{"formula": "Al3GaAs4", "sg": "P-43m", "xc": "DFT-PBE", "atomic volume [Å3/atom]": 23.6}
{"formula": "CsRbH2", "sg": "R-3m", "case": "(11-20) surface, 11.0 Å film", "xc": "WC", "remark": "doubtful: it includes the strain energy of another functional's geometry", "surface energy [J m-2]": 0.23}
{"formula": "hafnium titanate", "sg": "C2", "case": "(100) surface plane, 4.8 Å film", "xc": "CHGNet 0.3.0 (machine-learned potential)", "surface energy [J m-2]": 0.65}
{"formula": "WMoSe3Te", "sg": "P3m1", "xc": "rev-vdW-DF2", "a-axis length [Å]": 3.359, "lattice parameter c [Å]": 26.61}
{"formula": "PtPdGe2", "sg": "Pmc21", "case": "(010) surface plane, 6.1 Å film", "xc": "DFT-PBEsol", "electronic density of states near the Fermi level (within about 0.2 eV) [states/eV per atom]": 0.485}
{"formula": "RuPdZnPb", "sg": "P4mm", "case": "(110) surface plane, 6.8 Å film", "xc": "r2SCAN+SOC", "workfunction [eV]": 4.39}
{"formula": "silicon carbide", "sg": "P63mc", "case": "neutral silicon-on-carbon antisite defect (Si_C) (site 1 of 2), under +3.6% of biaxial strain in the (0001) plane, 32-atom cell, Si-rich", "xc": "PBE+D3", "remark": "doubtful: it includes the strain energy of another functional's geometry", "formation energy E_f [eV]": 2.78}
{"formula": "Mn3Cu3Sn2", "sg": "Amm2", "xc": "MACE-MPA-0 (machine-learned potential)", "G_Hill [GPa]": 38.47, "Hill-averaged Young's modulus [GPa]": 98.48, "Poisson's ratio from the Hill-averaged bulk and shear moduli": 0.280, "aggregate compressional wave velocity V_P [km s⁻¹]": 3.905, "polycrystalline transverse sound velocity [km s⁻¹]": 2.158, "Debye temperature from elastic constants [K]": 290.9}